Computed values

compound  space group  system  method  ionization potential (IP) [eV]
AgBO2  I-42d, No. 122  (110) surface, 8.2 Å film  DFT-PBEsol  5.8